Simulation summary

- Mo(PhMe)2 adsorbed on Mo(110): rev-vdW-DF2 minimum adsorbate–surface C–Mo distance 2.25 Å, maximum Mo–C bond distance in the adsorbate 2.48 Å, longest intra-adsorbate C-C bond length 1.50 Å